DFT results

C15 YAl2 by LAK => volume 20.4 Å^3/atom
Cd2HgS3 (space group #156) by PBEsol => volume 25.0 Å^3/atom
HfZr2N3 (space group #139) by LDA => volume 11.4 Å^3/atom
Ge3Si (space group #156) by PBEsol => volume 22.0 Å^3/atom